Simulation summary

Task: estimate the MACE-MPA-0 (machine-learned potential) result for Au4MnY (P4/mmm).
Answer: formation energy -0.44 eV/atom

Q: What does r2SCAN give for GaFe (R-3m)?
A: The formation energy is -0.11 eV/atom.